DFT results

- monoclinic C6H2ClN3O6 (P2_1/c, No. 14): r2SCAN+rVV10 average partial charge on carbon by Bader partitioning 0.21 e, average partial charge on hydrogen by Bader partitioning 0.19 e, average partial charge on oxygen by Bader partitioning -0.46 e, average partial charge on nitrogen by Bader partitioning 0.41 e, average partial charge on chlorine by Bader partitioning -0.11 e
- monoclinic Ba2(ClO2)4·7H2O (C2/c, No. 15): r2SCAN+rVV10 electron band mass 7.30 m_0
- orthorhombic Ce3AlS6 (Cmc2_1, No. 36): r²SCAN average partial charge on cerium by Bader partitioning 1.92 e, average partial charge on aluminum by Bader partitioning 2.34 e, average partial charge on sulfur by Bader partitioning -1.35 e
- rhombohedral ScHfPTe (R3m, No. 160): r²SCAN lightness (L*) 68, CIELAB a* 4, CIELAB b* 1, CIELAB chroma 4
- tetragonal La2Ir4SnSb3 (P-4m2, No. 115): r²SCAN average interband dielectric loss factor ε″ over the 800–2500 nm band 21
- tetragonal ZnGa2Te4 (I-42m, No. 121): r2SCAN+rVV10 calculated bandgap 0.88 eV [experimental value: ZnGa2Te4 (defect chalcopyrite, I-4): band gap 1.35 eV (298 K, structure assignment uncertain)]
- rhombohedral Zn2Al3CrO8 (R-3m, No. 166): GW (G₀W₀@r2SCAN) calculated min. direct gap 5.25 eV, calculated E_gap with SO coupling 5.10 eV, Z_VBM 0.74, quasiparticle residue at the bottom of the conduction band 0.84
- monoclinic Co3(C2O4)(SeO3)2 (C2/m, No. 12): HSE calculated min. direct gap 3.70 eV
- monoclinic Na2MnZr2Te6 (C2/m, No. 12): r2SCAN+rVV10 b-axis hole effective mass 0.36 m_0, hole effective mass along a 0.46 m_0, hole effective mass perpendicular to the ab plane 7.0 m_0
- monoclinic Sr3CdTa2O9 (C2, No. 5): r²SCAN Bader volume averaged over Sr sites 16.6 Å3, Bader volume averaged over Cd sites 13.6 Å3, Bader volume averaged over Ta sites 9.0 Å3, Bader volume averaged over O sites 13.7 Å3
- monoclinic RaYBr5 (C2/c, No. 15): r2SCAN+rVV10 Bader volume averaged over Ra sites 30.9 Å3, Bader volume averaged over Y sites 14.9 Å3, Bader volume averaged over Br sites 33.9 Å3
- tetragonal Li2CeCmMo4O16 (P-4, No. 81): r2SCAN+U DOS effective mass md* of the conduction band 1.5 m_0, effective density of states in the conduction band at 300 K 4.8e+19 per cm³, energy difference from the first conduction band to the next with the same spin 0.26 eV, energy offset to the CBM of the other spin channel 0.13 eV, hole density-of-states effective mass 13 m_0, Nv at 300 K 1.2e+21 per cm³